Simulation summary

CN2Na2 [C2/m, monoclinic] by DFT-HSE06 → shortest distance between two atoms 1.229 Å